DFT results

InGaZnO4 (amorphous), O atom (bonded to 1 In and 2 Ga at 1.85 to 2.20 Å), defect-free, quenched sample 1 by DFT-r2SCAN (remark: such values missed their lab check; a learned potential made the glass) => ¹⁷O quadrupole coupling constant (C_Q) 4.55 MHz, η (EFG) 0.56
amorphous In-Ga-Zn-O (In:Ga:Zn = 4:2:3), O atom (bonded to 2 In and 1 Ga; to 3 In and 1 Ga without the defect; 2.34 Å from the defect) at an O vacancy (charge +2; the missing O was bonded to 2 In, 1 Ga and 1 Zn; nearest metals Ga at 2.1 Å, In at 2.4 Å, In at 2.5 Å, Zn at 2.7 Å and In at 3.0 Å) by DFT-r2SCAN (remark: such values missed their lab check; a learned potential made the glass) => ¹⁷O quadrupole coupling constant (C_Q) 3.58 MHz, η (EFG) 0.62
amorphous ternary oxide containing gallium and zinc in a mole ratio of 1 to 2, O atom (bonded to 1 Ga and 3 Zn; 3.66 Å from the defect) at interstitial H (charge +1; as a hydroxyl; nearest metals Zn at 2.5 Å, Zn at 2.5 Å, Zn at 2.5 Å, Zn at 2.9 Å and Ga at 2.9 Å) by DFT-r2SCAN (remark: such values missed their lab check; a learned potential made the glass) => ¹⁷O quadrupole coupling constant (C_Q) 1.84 MHz, η (EFG) 0.68
amorphous In-Ga-Zn-O (In:Ga:Zn = 3:1:2), O atom (bonded to 2 In and 2 Zn at 1.98 to 2.26 Å), defect-free, quenched sample 7 by LAK on r²SCAN geometries (remark: such values missed their lab check; a learned potential made the glass) => ¹⁷O quadrupole coupling constant (C_Q) 2.04 MHz
amorphous In-Ga-Zn oxide (In:Ga:Zn = 2:1:1), O atom (bonded to 2 In, 1 Ga and 1 Zn at 1.92 to 2.33 Å), defect-free, quenched sample 6 by r²SCAN with semicore states (remark: such values missed their lab check; a learned potential made the glass) => ¹⁷O quadrupole coupling constant (C_Q) 2.61 MHz
amorphous In-Ga-Zn oxide (In:Ga:Zn = 3:1:1), O atom (bonded to 1 In, 1 Ga and 1 Zn; 3.91 Å from the defect) at an O vacancy holding one H (charge +1; as H on metal; the missing O was bonded to 3 In; nearest metals In at 2.1 Å, In at 2.1 Å, In at 2.1 Å, Ga at 3.5 Å and In at 3.8 Å) by LAK on r²SCAN geometries (remark: such values missed their lab check; a learned potential made the glass) => ¹⁷O quadrupole coupling constant (C_Q) 3.77 MHz
amorphous ternary oxide containing indium and zinc in a mole ratio of 1 to 1, O atom (bonded to 2 In and 2 Zn; 2.93 Å from the defect) at interstitial H (charge -1; as H on metal; nearest metals Zn at 1.7 Å, Zn at 1.8 Å, In at 2.8 Å, Zn at 2.9 Å and Zn at 3.1 Å) by DFT-r2SCAN (remark: such values missed their lab check; a learned potential made the glass; usually not the lowest form at this charge) => ¹⁷O quadrupole coupling constant (C_Q) -2.07 MHz, η (EFG) 0.57
amorphous In-Ga-Zn-O (In:Ga:Zn = 1:3:6), O atom (neighbours Ga at 1.84 Å (which has 4 O), Ga at 1.88 Å (4 O), Zn at 1.98 Å (4 O); 3.63 Å from the defect) at an O vacancy (charge 0; the missing O was bonded to 2 Ga and 1 Zn; nearest metals Ga at 1.3 Å, Ga at 1.3 Å, Zn at 3.0 Å, Zn at 3.0 Å and Zn at 3.5 Å) by LAK on r²SCAN geometries (remark: such values missed their lab check; a learned potential made the glass; includes a lasting rearrangement of the glass) => ¹⁷O quadrupole coupling constant (C_Q) 5.33 MHz, η (EFG) 0.67